Computed values

When a bilayer of GaSe-type GaInS2 (S-In-Ga-S from the bottom) on PtSe2 sliding from AbC AccA to AbC BaaB stacking (site order bottom to top, uppercase = anion, coherently strained layers) is calculated with r²SCAN+rVV10 (remark: not checked against measurements), the interlayer binding energy (in AbC BaaB stacking) is 16.81 meV/Å², the ΔE<sub>slide</sub> out of AbC BaaB stacking is 17.04 meV per unit cell, the sliding barrier per area (out of AbC BaaB stacking) is 1.439 meV/Å² and the activation energy for interlayer sliding from AbC AccA stacking is 16.72 meV per unit cell.

When polar orthorhombic Hf<sub>0.5</sub>Zr<sub>0.5</sub>O<sub>2</sub> (Pca2₁) with N on 3.12% of anion sites, charge-compensated by vacancies on 1.56% of O sites ((001) film, equibiaxial strain -2%, one SQS realization, cell contents Hf<sub>16</sub>Zr<sub>16</sub>O<sub>61</sub>N<sub>2</sub>) is calculated with PBEsol (remark: not checked against measurements), the ε<sub>r</sub>^S (static, mean) is 22.5, the out-of-plane static dielectric constant at fixed strain is 24.2, the mean optical dielectric constant is 5.43, the ε<sub>aa</sub>(0) at fixed strain, a being the long axis is 19.8, the low-frequency dielectric constant along [010], clamped cell is 23.3 and the clamped static relative permittivity along the polar axis c is 24.2.

When Mn on Ge's site in diamond-cubic Ge (Fd-3m) (at the measured lattice, charge -2, spin 5/2, about Td symmetry, nucleus: Mn with 4 Ge at 2.45 to 2.46 Å, part of the defect and with the most spin) is calculated with r²SCAN on HSE06 geometries (remark: transition-metal guests' couplings missed their lab check; the orbital term is left out, and may be large), the A<sub>iso</sub>(⁵⁵Mn) is 2.69 MHz and the dipolar part T of the ⁵⁵Mn hyperfine interaction (A∥ = a<sub>iso</sub> + 2T) is 0.00 MHz.

We ran r²SCAN + Landauer transport on Mo substituting for Ru at the Σ3 (111)[1-10] symmetric tilt grain boundary in CsCl-type RuAl (areal solute density 3.24 atoms/nm²) (remark: this method missed its lab check on pure metals' clean boundaries; may not be converged) and found that its segregation-induced change in GB specific resistance is 0.77 fΩ m², its specific resistance is 2.28 fΩ m², its mean reflection coefficient for electrons is 75.9 % and its G/A (Landauer) is 0.3337 ×10¹⁵ S/m².

When outward migration of chlorine at the Ni/Si-terminated (111) surface of NiSi (axes b < a < c, 1.3 Cl atoms/nm², from its most stable site 2.15 to 4.3 Å deep to that on the surface) is calculated with r²SCAN+rVV10 on rescaled rev-vdW-DF2 geometries (remark: not checked against measurements; a whole plane shifted sideways, so it may depend on the slab's size; metastable, as a structure with a displaced host atom lies over 1 eV lower; the saddle leads to a state with a displaced host atom), the overall ΔE‡ (no ZPE correction) is 0.02 eV.

We ran r²SCAN with semicore states on an O atom (bonded to 2 In and 1 Ga at 1.86 to 2.11 Å) in amorphous In-Ga-Zn oxide (In:Ga:Zn = 1:1:2) (defect-free, quenched sample 7) (remark: such values missed their lab check; a learned potential made the glass) and found that its oxygen-17 quadrupolar coupling C_Q is 4.52 MHz.

When a bilayer of MoSiGeN4 (N-Ge-N-Mo-N-Si-N from the bottom) on MoSiGeN4 (N-Si-N-Mo-N-Ge-N from the bottom) sliding from AbBcBbA BcCaCcB to AbBcBbA CaAbAaC stacking (site letters run upward through the stack, cations lowercase and anions uppercase) is calculated with rev-vdW-DF2 (remark: not checked against measurements), the a (constrained to the monolayer lattice constant a<sub>ML</sub>) is 2.955 Å, the change in the electrostatic potential step (top vacuum minus bottom vacuum) is -160.7 mV, the magnitude of ΔP_2D/2 on switching (out-of-plane dipole per unit area) is 0.712 pC/m, the maximum interlayer shear stress is 468 MPa, the C<sub>11</sub> (2D, monolayer) is 487.8 N/m and the C<sub>12</sub> (2D, monolayer) is 145.2 N/m.

When an ordered monolayer of the carboxylic acid C13H26O2 (R-COOH → RCOO* + ½ H2, R = dodecyl) on clean θ-TaN(0001) slab terminated in Ta (packing density 3.84 molecules/nm², 2 per supercell) is calculated with optB88-vdW on rev-vdW-DF2 geometries (remark: not checked against measurements; the uncoated surface has a lower, rebuilt form; a carboxylate has bent over, and binds through its carbon too), the energy of reaction per attached molecule starting from the unfunctionalised substrate and the gas (negative if downhill) is -4.59 eV.